DFT results

When a film of tetragonal MgF2 (100) on tetragonal AgGaTe2 (110) is calculated with r2SCAN+rVV10 with HSE06 band edges, the hole barrier from MgF2 into AgGaTe2 is -6.01 eV and the electron barrier from AgGaTe2 into MgF2 is 2.57 eV.
We ran r2SCAN+rVV10 with HSE06 band edges on a film of trigonal GeO2 (10-11) on trigonal BaMg2Sb2 (0001), fit 2 and found that its hole barrier from GeO2 into BaMg2Sb2 is -4.01 eV and its electron barrier from BaMg2Sb2 into GeO2 is 0.259 eV.
We ran r2SCAN+rVV10 with HSE06 band edges on a film of trigonal Ag2BaS2 (0001) on rhombohedral Sb2Te3 (0001) and found that its hole barrier from Ag2BaS2 into Sb2Te3 is -0.324 eV and its electron barrier from Sb2Te3 into Ag2BaS2 is 1.45 eV.
When a film of orthorhombic ScAlN2 (110) [wurtzite (10-10)] on cubic CaS (100) is calculated with r2SCAN+rVV10 with HSE06 band edges, the hole barrier from ScAlN2 into CaS is -0.223 eV and the electron barrier from CaS into ScAlN2 is 0.591 eV.
We ran r2SCAN+rVV10 with HSE06 band edges on a film of cubic CuI (110) on cubic BaSnO3 (110), fit 4 and found that its hole barrier from CuI into BaSnO3 is 2.33 eV and its electron barrier from BaSnO3 into CuI is 2.30 eV.
When F-43m CdTe(110) on I4mm BaSrTi2O6(100) [perovskite (110)] is calculated with r2SCAN+rVV10 with HSE06 band edges, the hole barrier from CdTe into BaSrTi2O6 is 2.32 eV and the electron barrier from BaSrTi2O6 into CdTe is 0.304 eV.
We ran r2SCAN+rVV10 with HSE06 band edges on a film of cubic FeSi (110) on cubic BP (110) and found that its hole barrier from FeSi into BP is 0.120 eV and its electron barrier from BP into FeSi is -0.375 eV.
When Pnma K2SO4(100) on R-3m Bi2Se3(0001) is calculated with r2SCAN+rVV10 with HSE06 band edges, the hole barrier from K2SO4 into Bi2Se3 is -0.339 eV and the electron barrier from Bi2Se3 into K2SO4 is 7.02 eV.
When a film of cubic HfO2 (110) on cubic MgSe2 (110) is calculated with r2SCAN+rVV10 with HSE06 band edges, the hole barrier from HfO2 into MgSe2 is -2.41 eV and the electron barrier from MgSe2 into HfO2 is 0.353 eV.
We ran r2SCAN+rVV10 with HSE06 band edges on a film of orthorhombic Ca2Ge (001) on tetragonal CuBSe2 (110) and found that its hole barrier from Ca2Ge into CuBSe2 is 1.21 eV and its electron barrier from CuBSe2 into Ca2Ge is -0.438 eV.
When a film of rhombohedral BaGeF6 (11-20) on orthorhombic SrSi6N8 (100) is calculated with r2SCAN+rVV10 with HSE06 band edges, the hole barrier from BaGeF6 into SrSi6N8 is -4.78 eV and the electron barrier from SrSi6N8 into BaGeF6 is -0.669 eV.
We ran r2SCAN+rVV10 with HSE06 band edges on a film of cubic NaH (100) on cubic InSb (110) and found that its hole barrier from NaH into InSb is -2.14 eV and its electron barrier from InSb into NaH is 2.66 eV.